Calculated properties

1. HfZr2Se5Te (Cm, No. 8), ultrathin sheet, 1 layer: PBE (remark: doubtful: it includes the strain energy of another functional's geometry) E_f -1.3 eV atom⁻¹
2. rock-salt NaCl (Fm-3m): PBE+D3 (remark: doubtful: it includes the strain energy of another functional's geometry) E_f -2.0 eV atom⁻¹; vs measured: formation enthalpy = -410.9 kJ/mol (rock salt (B1), 298 K)
3. Ba2Pt3O8 (R-3m, No. 166): PBE (remark: doubtful: it includes the strain energy of another functional's geometry) E_f -1.2 eV atom⁻¹
4. ordered SnS1.25Te0.75 (R3m, No. 160): r2SCAN E_f -0.3 eV atom⁻¹
5. SnSi5C6 (Cm, No. 8): r2SCAN E_f -0.1 eV atom⁻¹
6. Zr4Co4Bi3Sb (P-43m, No. 215): PET-OMat-S (machine-learned potential) E_f -0.5 eV atom⁻¹
7. CoMnP (Pnma, No. 62): PBE E_f -0.7 eV atom⁻¹
8. TiNiSi (P-62m): PBEsol E_f -0.8 eV atom⁻¹